r2SCAN meta-GGA run on Rb2Cu2HfS4 [C222] (remark: without LO-TO splitting) finished: top optical phonon = 387 cm-1
PET-MAD-S 1.6 (machine-learned potential) run on Sr2Ag3In [Cm, #8], at 3 GPa (remark: without LO-TO splitting) finished: top optical phonon = 156 cm-1
AM05 run on cubic TaC, -1.5% biaxial strain in the (110) plane (remark: without LO-TO splitting) finished: top optical phonon = 620 cm-1
HSE06 hybrid DFT run on HfSi3C4 [R3m, #160] (remark: without LO-TO splitting) finished: top optical phonon = 904 cm-1
r2SCAN meta-GGA run on BeS [P4_2/mnm, #136] (remark: without LO-TO splitting) finished: top optical phonon = 616 cm-1
MACE-MPA-0+D3(BJ) (machine-learned potential) run on Ba2LaRuO6 [P-1, #2] (remark: not the ground state; without LO-TO splitting) finished: top optical phonon = 720 cm-1
DFT (PBEsol) run on LaAuGa6 [P4/mmm, #123], at 20 GPa (remark: without LO-TO splitting) finished: top optical phonon = 327 cm-1
DFT (PBEsol) run on PtCuAl4 [R-3m] (remark: without LO-TO splitting) finished: top optical phonon = 299 cm-1
PET-MAD-S 1.6 (machine-learned potential) run on Ag2HgGaF6 [C2/m] (remark: without LO-TO splitting) finished: top optical phonon = 535 cm-1
DFT (PBEsol) run on In5GaAl2O12 [P1, #1], +1% biaxial strain in the (100) plane (remark: without LO-TO splitting) finished: top optical phonon = 687 cm-1
r2SCAN meta-GGA run on WNi3 [Pm-3n, #223] (remark: without LO-TO splitting) finished: top optical phonon = 416 cm-1
PET-OMat-S (machine-learned potential) run on HgCdSSe [P6_3mc, #186] (remark: without LO-TO splitting) finished: top optical phonon = 261 cm-1
HISS run on MgCa3O4 [P-43m], on the lattice of MgCd3O4 (remark: without LO-TO splitting) finished: top optical phonon = 542 cm-1
HISS+SOC run on Pt3Cd [Pm-3m] (remark: without LO-TO splitting) finished: top optical phonon = 195 cm-1
MACE-MPA-0 (machine-learned potential) run on Mg3Sc2Ru [P4/mmm, #123] (remark: without LO-TO splitting) finished: top optical phonon = 244 cm-1
PET-OMat-S (machine-learned potential) run on SnPt3Ge2 [P6/mmm, #191], on the lattice of SnCo3Ge2 (remark: without LO-TO splitting) finished: top optical phonon = 363 cm-1